{"formula": "ZrO2 + 6.25 at.% Al (cation basis), orthorhombic Pbca, antipolar, with 1.56% of O sites empty to balance the dopant charge", "case": "zero pressure, one Zr30Al2O63 SQS", "xc": "r2SCAN+rVV10", "remark": "not checked against measurements", "energy relative to the polar o-phase (Pca2_1) [meV per formula unit]": 8.4}
{"formula": "antipolar Pbca-Hf0.5Zr0.5O2 with 12.5% of the host cations replaced by carbon", "case": "zero pressure, one Hf14Zr14C4O64 SQS", "xc": "r2SCAN+rVV10", "remark": "not checked against measurements", "energy relative to the polar o-phase (Pca2_1) [meV per formula unit]": -16.0}
{"formula": "cation-anion co-doped m-Hf0.5Zr0.5O2 (P21/c), La on 12.5% of cation sites, F on 6.25% of anion sites", "case": "zero pressure, one Hf14Zr14La4O60F4 SQS", "xc": "DFT-LDA", "remark": "not checked against measurements", "energy relative to the polar o-phase (Pca2_1) [meV per formula unit]": -16.5}
{"formula": "antipolar Pbca-HfO2 with 3.12% of the host cations replaced by titanium", "case": "zero pressure, one Hf31TiO64 SQS", "xc": "HSE06 on r2SCAN+rVV10 geometries", "remark": "not checked against measurements", "energy relative to the polar o-phase (Pca2_1) [meV per formula unit]": -12.0}
{"formula": "tetragonal (P42/nmc) Hf0.5Zr0.5O2 with Y on 12.5% of the cation sites and Nb on 12.5% of the cation sites", "case": "stress-free, one quasi-random Hf12Zr12Y4Nb4O64 cell", "xc": "r2SCAN meta-GGA", "remark": "the same calculation in r2SCAN+rVV10 missed its lab check", "energy relative to the polar o-phase (Pca2_1) [meV per formula unit]": -6.5}
{"formula": "antipolar Pbca ZrO2 co-doped with 3.12% Y on the cation sublattice and 1.56% F on the anion sublattice", "case": "zero pressure, one Zr31YO63F SQS", "xc": "r2SCAN+rVV10", "remark": "not checked against measurements", "energy relative to the polar o-phase (Pca2_1) [meV per formula unit]": -12.6}
{"formula": "titanium-doped tetragonal-phase ZrO2 (P42/nmc), doping level 3.12% of cation sites", "case": "zero pressure, one Zr31TiO64 SQS", "xc": "HSE06 on r2SCAN+rVV10 geometries", "remark": "the same calculation in r2SCAN+rVV10 missed its lab check", "energy relative to the polar o-phase (Pca2_1) [meV per formula unit]": 24.8}
{"formula": "non-polar Pbcn-phase HfO2:Sn (3.12% cation-site substitution) with uncompensated vacancies on 3.12% of the O sites", "case": "zero pressure, one Hf31SnO62 SQS", "xc": "HSE06 on r2SCAN+rVV10 geometries", "remark": "not checked against measurements", "energy relative to the polar o-phase (Pca2_1) [meV per formula unit]": -0.8}
{"formula": "antipolar Pbca-HfO2 with 9.38% of the host cations replaced by cerium", "case": "zero pressure, one Hf29Ce3O64 SQS", "xc": "r2SCAN+rVV10", "remark": "not checked against measurements", "energy relative to the polar o-phase (Pca2_1) [meV per formula unit]": -13.2}
{"formula": "ZrO2 with the monoclinic P21/c structure, Fe acceptors on 12.5% of the cation sublattice, O-site vacancies (3.12%) providing charge compensation", "case": "zero pressure, one Zr28Fe4O62 SQS", "xc": "HSE06 on r2SCAN+rVV10 geometries", "remark": "not checked against measurements", "energy relative to the polar o-phase (Pca2_1) [meV per formula unit]": -44.4}
{"formula": "HfO2 with the monoclinic P21/c structure, Nd acceptors on 6.25% of the cation sublattice, O-site vacancies (1.56%) providing charge compensation", "case": "zero pressure, one Hf30Nd2O63 SQS", "xc": "HSE06 on r2SCAN+rVV10 geometries", "remark": "not checked against measurements", "energy relative to the polar o-phase (Pca2_1) [meV per formula unit]": -45.6}
{"formula": "monoclinic (P21/c) ZrO2 with Yb on 6.25% of the cation sites and compensating vacancies on 1.56% of the O sites", "case": "stress-free, one quasi-random Zr30Yb2O63 cell", "xc": "HSE06 on r2SCAN+rVV10 geometries", "remark": "not checked against measurements", "energy relative to the polar o-phase (Pca2_1) [meV per formula unit]": -55.5}
{"formula": "ZrO2 with the monoclinic P21/c structure, Gd acceptors on 18.8% of the cation sublattice, O-site vacancies (4.69%) providing charge compensation", "case": "zero pressure, one Zr26Gd6O61 SQS", "xc": "DFT (PBEsol)", "remark": "not checked against measurements; the polar phase is strongly distorted; a more distorted form of the stress-free polar phase is lower", "energy relative to the polar o-phase (Pca2_1) [meV per formula unit]": -19.7}
{"formula": "antipolar Pbca Hf0.5Zr0.5O2 co-doped with 6.25% Al and 6.25% Ga on the cation sublattice and charge-compensated by 3.12% vacancies on the O sublattice", "case": "zero pressure, one Hf14Zr14Al2Ga2O62 SQS", "xc": "DFT-LDA", "remark": "not checked against measurements; the polar phase is strongly distorted", "energy relative to the polar o-phase (Pca2_1) [meV per formula unit]": 7.6}
{"formula": "La/Mo co-substituted HfO2 (monoclinic, P21/c) with cation fractions of 6.25% and 3.12%, respectively", "case": "zero pressure, one Hf29La2MoO64 SQS", "xc": "r2SCAN meta-GGA", "remark": "not checked against measurements", "energy relative to the polar o-phase (Pca2_1) [meV per formula unit]": -38.4}
{"formula": "P21/c Hf0.25Zr0.75O2 with 3.12% of the cations replaced by Ce", "case": "zero pressure, one Zr24Hf7CeO64 SQS", "xc": "r2SCAN meta-GGA", "remark": "not checked against measurements", "energy relative to the polar o-phase (Pca2_1) [meV per formula unit]": -46.3}
{"formula": "antipolar orthorhombic (Pbca) ZrO2 with Gd on 6.25% of the cation sites and compensating vacancies on 1.56% of the O sites", "case": "stress-free, one quasi-random Zr30Gd2O63 cell", "xc": "HSE06 on r2SCAN+rVV10 geometries", "remark": "not checked against measurements", "energy relative to the polar o-phase (Pca2_1) [meV per formula unit]": -0.6}
{"formula": "antipolar orthorhombic (Pbca) ZrO2 with La on 12.5% of the cation sites and compensating vacancies on 3.12% of the O sites, with the dopants filling adjacent cation planes in turn, normal to the polar phase's a axis", "case": "Zr28La4O62 supercell, zero stress", "xc": "HSE06 on r2SCAN+rVV10 geometries", "remark": "not checked against measurements; a more distorted form of the stress-free polar phase is lower", "energy relative to the polar o-phase (Pca2_1) [meV per formula unit]": -15.4}
{"formula": "Lu,Ta co-doped antipolar orthorhombic Pbca HfO2 with 3.12% Lu and 3.12% Ta on the cation sites", "case": "zero pressure, one Hf30LuTaO64 SQS", "xc": "DFT-LDA", "remark": "not checked against measurements", "energy relative to the polar o-phase (Pca2_1) [meV per formula unit]": -19.0}
{"formula": "tetragonal (P42/nmc) HfO2 with Sc on 3.12% of the cation sites and F on 1.56% of the anion sites", "case": "stress-free, one quasi-random Hf31ScO63F cell", "xc": "r2SCAN+rVV10", "remark": "this method missed its lab check", "energy relative to the polar o-phase (Pca2_1) [meV per formula unit]": 83.2}
{"formula": "antipolar Pbca HfO2 co-doped with 12.5% Al and 6.25% Ce on the cation sublattice and charge-compensated by 3.12% vacancies on the O sublattice", "case": "zero pressure, one Hf26Al4Ce2O62 SQS", "xc": "r2SCAN meta-GGA", "remark": "not checked against measurements", "energy relative to the polar o-phase (Pca2_1) [meV per formula unit]": -5.6}
{"formula": "La,Ta co-doped antipolar orthorhombic Pbca ZrO2 with 12.5% La and 12.5% Ta on the cation sites", "case": "zero pressure, one Zr24La4Ta4O64 SQS", "xc": "DFT (PBEsol)", "remark": "not checked against measurements; the polar phase is strongly distorted", "energy relative to the polar o-phase (Pca2_1) [meV per formula unit]": 1.3}
{"formula": "tetragonal Hf0.5Zr0.5O2 in P42/nmc with Gd at 12.5% and Ge at 6.25% of the cation sites and O vacancies at 3.12% of the O sites for charge neutrality", "case": "zero pressure, one Hf13Zr13Gd4Ge2O62 SQS", "xc": "DFT-LDA", "remark": "the same calculation in r2SCAN+rVV10 missed its lab check", "energy relative to the polar o-phase (Pca2_1) [meV per formula unit]": -54.2}
{"formula": "HfO2 + 12.5 at.% Dy (cation basis), orthorhombic Pbca, antipolar, with 3.12% of O sites empty to balance the dopant charge", "case": "zero pressure, one Hf28Dy4O62 SQS", "xc": "DFT-LDA", "remark": "not checked against measurements", "energy relative to the polar o-phase (Pca2_1) [meV per formula unit]": -2.7}
{"formula": "Pbcn-phase HfO2 with Gd and Ta substituting 6.25% and 6.25% of the cations, respectively", "case": "zero pressure, one Hf28Gd2Ta2O64 SQS", "xc": "r2SCAN meta-GGA", "remark": "not checked against measurements", "energy relative to the polar o-phase (Pca2_1) [meV per formula unit]": 16.6}
{"formula": "antipolar Pbca HfO2 co-doped with 12.5% Y and 6.25% Ge on the cation sublattice and charge-compensated by 3.12% vacancies on the O sublattice", "case": "zero pressure, one Hf26Y4Ge2O62 SQS", "xc": "DFT (PBEsol)", "remark": "not checked against measurements", "energy relative to the polar o-phase (Pca2_1) [meV per formula unit]": -1.8}
{"formula": "P42/nmc tetragonal HfO2 containing 3.12% aluminum and 3.12% niobium on the metal sites", "case": "zero pressure, one Hf30AlNbO64 SQS", "xc": "HSE06 on r2SCAN+rVV10 geometries", "remark": "the same calculation in r2SCAN+rVV10 missed its lab check", "energy relative to the polar o-phase (Pca2_1) [meV per formula unit]": 46.3}
{"formula": "HfO2 in the monoclinic P21/c structure, cation sublattice 12.5% occupied by Mo and 6.25% vacant to compensate the dopant charge", "case": "zero pressure, one Hf26Mo4O64 SQS", "xc": "r2SCAN meta-GGA", "remark": "not checked against measurements", "energy relative to the polar o-phase (Pca2_1) [meV per formula unit]": -58.4}
{"formula": "Si-doped t-ZrO2 (P42/nmc) with 3.12% cation substitution and 1.56% of O sites vacant, the vacancies left uncompensated", "case": "zero pressure, one Zr31SiO63 SQS", "xc": "HSE06 on r2SCAN+rVV10 geometries", "remark": "the same calculation in r2SCAN+rVV10 missed its lab check", "energy relative to the polar o-phase (Pca2_1) [meV per formula unit]": -3.0}
{"formula": "antipolar orthorhombic (Pbca) HfO2 with Y on 6.25% of the cation sites, compensating vacancies on 1.56% of the O sites and uncompensated vacancies on 1.56% of the O sites", "case": "stress-free, one quasi-random Hf30Y2O62 cell", "xc": "HSE06 on r2SCAN+rVV10 geometries", "remark": "not checked against measurements", "energy relative to the polar o-phase (Pca2_1) [meV per formula unit]": -4.4}
{"formula": "Y,Mo co-doped antipolar orthorhombic Pbca ZrO2 with 12.5% Y and 6.25% Mo on the cation sites", "case": "zero pressure, one Zr26Y4Mo2O64 SQS", "xc": "DFT (PBEsol)", "remark": "not checked against measurements", "energy relative to the polar o-phase (Pca2_1) [meV per formula unit]": -2.0}
{"formula": "Lu-doped, O-deficient tetragonal Hf0.5Zr0.5O2 (P42/nmc) with Lu on 18.8% of cation sites and compensating vacancies on 4.69% of O sites", "case": "zero pressure, one Hf13Zr13Lu6O61 SQS", "xc": "r2SCAN meta-GGA", "remark": "the same calculation in r2SCAN+rVV10 missed its lab check; the polar phase is strongly distorted; the tetragonal cell has distorted in this method; nearer to cubic than to tetragonal", "energy relative to the polar o-phase (Pca2_1) [meV per formula unit]": -40.6}